Computed values

TiFe$_{4}$Ir (F$\bar{4}$3m) / MACE-MPA-0 (machine-learned potential) / G$_{H}$ 84.28 GPa / modulus of elasticity (Hill average) 210.8 GPa / single-crystal elastic constant C11 248.4 GPa / single-crystal elastic constant C12 86.80 GPa / single-crystal elastic constant C44 86.68 GPa / Poisson's ratio (Voigt–Reuss–Hill average) 0.250